r²SCAN predicts that CsLuTe$_2$ [P6$_3$/mmc] has a ΔH$_f$ of -1.58 eV/atom.